When polar orthorhombic (Pca21) ZrO2 with Y on 6.25% of the cation sites and compensating vacancies on 1.56% of the O sites ((111) film, +1% biaxial strain, one Zr30Y2O63 SQS, lowest-barrier unconstrained switching path found, 32 f.u.) is calculated with PBEsol (remark: not checked against measurements), the energy barrier for polarization reversal is 20.9 meV per formula unit. When an O atom (bonded to 1 In, 1 Ga and 1 Zn; to 1 In, 1 Ga and 2 Zn without the defect; 2.49 Å from the defect) at an O vacancy (charge +2; the missing O was bonded to 2 In and 1 Ga; nearest metals In at 2.4 Å, In at 2.5 Å, Ga at 2.9 Å, Ga at 3.0 Å and Zn at 3.1 Å) in amorphous InGaZnO4 of low density (5.53 g/cm³) is calculated with r2SCAN (remark: not checked against measurements; a learned potential made the glass; without the cell's charged background, about 0.2 eV higher per unit of positive charge; with the core hole its sign may differ), the initial-state O 1s core-level binding energy shift relative to the O average in the defect-free film is 0.18 eV and the O 1s binding energy shift without final-state effects, relative to the same atom in the absence of the defect is 0.00 eV. We ran harmonic transition-state theory on rev-vdW-DF2 on the reaction Ru(EtCp)(dmpd)* + O* → Ru(cyclo[C(CH2CH2)CHCHCHCH])(dmpd)* + OH* on Ru(10-11) (dmpd: 2,4-dimethylpentadienyl) (remark: this method missed its lab check on barriers) and found that its log10 of the forward rate constant in site⁻¹ s⁻¹ at 200 °C and unit coverages is -2.4, its log10 of the forward rate constant in site⁻¹ s⁻¹ at 300 °C and unit coverages is 0.2, its log10 of the forward rate constant in site⁻¹ s⁻¹ at 400 °C and unit coverages is 2.0 and its 300 °C reverse rate constant per site at unit coverages, log10(k/s⁻¹) is -24.6. When a W-on-Mg substitution in tetragonal MgF2 is calculated with DD-RSH-CAM, the d_min(W–F), q = +1 is 2.04 Å, the off-centre displacement of the W atom at charge +1 is 0.00 Å, the d_min(W–F), q = 0 is 2.07 Å, the off-centre displacement of the W atom at charge 0 is 0.00 Å, the d_min(W–F), q = -2 is 2.02 Å and the off-centre displacement of the W atom at charge -2 is 0.81 Å. We ran transition-state theory on optB88-vdW//r2SCAN+rVV10 on HfCl4 adsorbed on a full inhibitor layer of benzotriazole (bound by benzotriazole + OH* → C6H4N3* + H2O; 2.1 per nm²) on a-SiO2 with a surface OH coverage of 4.1 per nm² (lateral cell area: 1.45 nm²) (remark: not checked against measurements; one patch of a glass that a learned potential made; the slab has a lower form; with estimated vibrations) and found that its Arrhenius activation energy Ea,des for desorption of the intact molecule, T = 250 °C is 1.18 eV, its log10 k_des (k_des in s⁻¹) for desorption of the intact molecule at 150 °C is 3.2, its log10 k_des (k_des in s⁻¹) for desorption of the intact molecule at 250 °C is 5.9 and its log10 k_des (k_des in s⁻¹) for desorption of the intact molecule at 350 °C is 7.7. We ran r2SCAN on polar orthorhombic (Pca21) HfO2 with Gd on 6.25% of the cation sites and compensating vacancies on 1.56% of the O sites (σ = 0, single SQS configuration, Hf30Gd2O63) and found that its average low-frequency dielectric constant at constant strain is 21.9, its εaa(0) at fixed strain, a being the long axis is 19.3, its ε22^S (static) is 23.4 and its clamped static relative permittivity along the polar axis c is 23.1. We ran transition-state theory on r2SCAN+rVV10 on tris(tert-butoxy)(hydroxy)silane adsorbed on non-crystalline Si3N4 with 4.3 surface NH2 and 4.3 surface NH per square nanometer (supercell area 1.16 nm², p_gas = 10 Pa) (remark: not checked against measurements; crowded by its periodic images; one patch of a glass that a learned potential made; the slab has a lower form) and found that its log10 of the equilibrium fractional coverage by the intact molecule at 250 °C, ignoring reactions is -2.4. When a single Mo adatom on bare Si(100), with buckled dimers (p(2×2)) is calculated with r2SCAN+rVV10 (remark: this method missed its lab check on barriers; it lies within the top layers, so is no ordinary adatom; probably depends on the cell's size; assumes that the spin changes freely along the path), the surface migration energy by the hopping mechanism, easiest direction is 1.305 eV. When wurtzite-type AlN with lithium substituted on 4.17% and vanadium on 4.17% of the cation sites (σ = 0, single SQS configuration, Al44Li2V2N48) is calculated with r2SCAN+rVV10, the mean BEC of N perpendicular to c is -2.53 e and the mean BEC of N along c is -2.71 e. When Ni(CH2CHCH2)Cp adsorbed on Ni/Si-terminated NiSi(111) precovered with 2.6 Si per nm² (simulation cell of 1.16 nm² in the surface plane) is calculated with rev-vdW-DF2, the net Bader charge of the adsorbate is -0.58 e, the work function shift upon adsorption is -0.92 eV and the highest-frequency harmonic mode of the adsorbate is 3151 cm⁻¹. We ran rev-vdW-DF2 on the Ta(CH3OH)(NH2) adsorbate on an ε-TaN(10-11) slab with N termination and found that its net Bader charge of the adsorbate is 0.80 e, its adsorbate-induced work function change, one adsorbate per 1.12 nm² is -1.08 eV and its highest-frequency harmonic mode of the adsorbate is 3428 cm⁻¹. When an O atom (bonded to 3 In; 3.08 Å from the defect) at an O vacancy holding one H (charge +1; as H on metal; the missing O was bonded to 3 In and 1 Zn; nearest metals In at 2.0 Å, In at 2.2 Å, Zn at 2.2 Å, In at 2.7 Å and In at 3.5 Å) in amorphous In-Ga-Zn oxide (In:Ga:Zn = 5:1:3) is calculated with r2SCAN (remark: such values missed their lab check; a learned potential made the glass; the sign means little, as η is near 1), the ¹⁷O quadrupolar coupling constant C_Q is -2.74 MHz and the quadrupolar asymmetry parameter ηQ is 0.91. When Cu/Pt(111) (single adatom) is calculated with PBEsol (remark: the same calculation in r2SCAN+rVV10 missed its lab check on barriers), the surface migration energy by the hopping mechanism, easiest direction is 0.194 eV. When a Zn atom (bonded to 4 O; 3.58 Å from the defect) at an O vacancy holding one H (charge -1; as H on metal; the missing O was bonded to 2 Ga and 1 Zn; nearest metals Ga at 1.3 Å, Ga at 2.0 Å, Zn at 2.1 Å, Ga at 3.1 Å and Ga at 3.3 Å) in amorphous Ga-Zn oxide (Ga:Zn = 2:1) is calculated with HSE06 on r2SCAN geometries (remark: such values missed their lab check; a learned potential made the glass; metals trap two of the electrons, and in HSE06 such forms are almost never as stable as charge +1), the QCC C_Q for Zn-67 is 17.5 MHz. When rutile TiO2 ((101) film at +2% biaxial strain, space group P1) is calculated with r2SCAN+rVV10 (remark: not checked against measurements; its symmetry isn't settled), the elastic strain energy relative to the stress-free state is 28.1 meV per formula unit and the average biaxial stress (+ tensile, − compressive) is 6.6 GPa. We ran scalar-relativistic Hartree-Fock on a two-atom system of uncharged Sc and Zn in free space (ΔE = E_pair − ΣE_atom, lowest electronic state identified) (remark: not checked against measurements) and found that its V(r = 0.5 Å) is 1134.9 eV, its V(r = 0.6 Å) is 597.0 eV, its V(r = 0.7 Å) is 341.6 eV, its V(r = 0.8 Å) is 210.6 eV, its V(r = 0.9 Å) is 136.2 eV and its V(r = 1 Å) is 90.14 eV. When gaseous CH3NCCH2 (10 Pa in 100 Pa of N2) is calculated with unimolecular rate theory on r2SCAN-D4//PBE0-D3(BJ) (remark: the same calculation in ωB97M-V missed its lab check on main-group rates; faster routes may be missing), the log10 of an upper bound on the summed rates of all one-step unimolecular decomposition channels in s⁻¹ at 100 °C is -11.6, the log10 of an upper bound on the summed rates of all one-step unimolecular decomposition channels in s⁻¹ at 200 °C is -6.1, the log10 of an upper bound on the summed rates of all one-step unimolecular decomposition channels in s⁻¹ at 300 °C is -2.6, the log10 of an upper bound on the summed rates of all one-step unimolecular decomposition channels in s⁻¹ at 400 °C is -0.3 and the temperature where the upper bound to the summed rate of one-step unimolecular decomposition pathways equals 0.01 s⁻¹ is 325 °C. We ran rev-vdW-DF2 on epsilon-Ni3N (remark: not checked against measurements) and found that its ΔGf(200 °C) from Ni(s) and N2(g, 1 bar), harmonic approximation is 0.079 eV per atom, its ΔGf(300 °C) from Ni(s) and N2(g, 1 bar), harmonic approximation is 0.099 eV per atom and its ΔGf(400 °C) from Ni(s) and N2(g, 1 bar), harmonic approximation is 0.119 eV per atom. We ran r2SCAN+rVV10 on the ligand transfer F* + Hhfac → hfac* + HF, which hands hfac to a top Hf atom (originally bonded to 5 F and 3 O) on fluorinated m-HfO2(-111), F areal density 18.3 × 10¹⁴ cm⁻² (lateral cell area of 1.31 nm²) (remark: this method missed its lab check on barriers; the barrier may be largely the molecule's release from another site; the starting site has a lower form; the surface is metastable, as it has a lower form) and found that its E(TS) − E(adsorbed state) is 1.24 eV, its apparent activation barrier relative to the separated reactants is 0.33 eV and its ETS − E_intermediate for the reverse step is 1.08 eV. We ran rev-vdW-DF2 on solid W(C5H4tBu)2H2 (molecular crystal, space group P-1, Z = 2 in the primitive cell, hypothetical structure based on the Mo analogue) (remark: this method missed its lab check on differences between like compounds; this functional's sublimation energies depend on the pseudopotentials) and found that its static sublimation energy without vibrational contributions is 121.9 kJ mol⁻¹, its ΔH_sub(298 K) estimated as ΔE_static − 2RT is 116.9 kJ mol⁻¹, its energy cost of breaking up the lattice into free molecules without geometry relaxation is 124.0 kJ mol⁻¹ and its negative of the monomer deformation energy in the crystal (−E_def) is -2.2 kJ mol⁻¹. We ran LAK on r2SCAN geometries on an O atom (bonded to 2 Ga and 1 Zn; 3.63 Å from the defect) at interstitial H (charge -1; as a hydroxyl; nearest metals Zn at 2.2 Å, In at 2.5 Å, In at 2.7 Å, Ga at 3.3 Å and Ga at 3.3 Å) in a-InGaZnO (In:Ga:Zn = 3:1:2) (remark: such values missed their lab check; a learned potential made the glass; the structure isn't a minimum in HSE06; it may ionize in a larger cell; metals trap two of the electrons, and in HSE06 such forms are almost never as stable as charge +1; includes a lasting rearrangement of the glass; the sign means little, as η is near 1) and found that its ¹⁷O quadrupolar coupling constant C_Q is 5.75 MHz. When the reaction BuSH → SBu* + H* (by S-H scission, opening one of the surface's Si-N bonds; BuSH = butanethiol) on amorphous Si2N2O (1.7 NH2/nm², 3.4 OH/nm², 3.4 NH/nm²) (supercell area 1.18 nm², p_gas = 10 Pa) is calculated with transition-state theory on r2SCAN+rVV10 (remark: this method missed its lab check on sticking probabilities; its edge-sharing tetrahedra may be unusually reactive; one patch of a glass that a learned potential made; the slab has a lower form; with estimated vibrations), the log10 of the first-order pre-exponential factor for reaction of the adsorbed species in s⁻¹ at 250 °C is 11.5 and the log10 of the surface reaction rate constant relative to the adsorbed state, k in s⁻¹, T = 250 °C is -3.2. When the junction between the nitrogen-terminated (111) face of rock-salt TaN and the (111) face of face-centered cubic aluminum (stack order bottom → top, 13:16 coincidence-lattice match, strained by at most 0.4%, twist angle 14° between consecutive crystals' close-packed rows) is calculated with PBEsol (remark: the same calculation in r2SCAN missed its lab check; an idealized interface), the adhesion energy of aluminum on TaN is 1.70 J m-2. We ran ωB97M-V/SMD//B3LYP-D4 on Si–O bond cleavage in Si(OSiH3)F2-OSiH3 (a cluster model of SiO2) by NH2O⁻ in aqueous solution (associative pathway, 3 additional explicit waters, etchant concentration 1 mol/L) (remark: this method missed its lab check) and found that its E_elec(PC) rel. to isolated reactants is -116.6 kJ mol⁻¹.